Computed values

crystal; system; functional; remark; site-projected s spin magnetisation (PAW sphere) [electrons]; n_p↑ − n_p↓ within the atomic PAW sphere [electrons]
amorphous InGaZnO4; "O atom (neighbours Zn at 1.98 Å (which has 4 O), In at 2.11 Å (6 O), In at 2.14 Å (3 O), Zn at 2.22 Å (4 O); 3.5 Å from the defect) at an O vacancy holding one H (charge 0; as H on metal; the missing O was bonded to 1 In and 3 Zn; nearest metals In at 1.6 Å, Zn at 2.2 Å, Zn at 2.3 Å, Zn at 3.0 Å and In at 3.2 Å)"; LAK on r²SCAN geometries; "a learned potential made the glass; it may ionize in a larger cell; this form is never the stable one in HSE06"; 0.007; 0.039